Tl-Pb compound Tl2Pb7 (P-31m) by r²SCAN → optical reflectivity R at 450 nm 72 %, optical reflectivity R at 550 nm 71 %, optical reflectivity R at 633 nm 69 %, optical reflectivity R at 650 nm 69 %
In4BiTe2 (indium bismuth telluride) (C2/m) by r2SCAN+rVV10 → optical reflectivity R at 450 nm 52 %, optical reflectivity R at 550 nm 46 %, optical reflectivity R at 633 nm 48 %, optical reflectivity R at 650 nm 47 %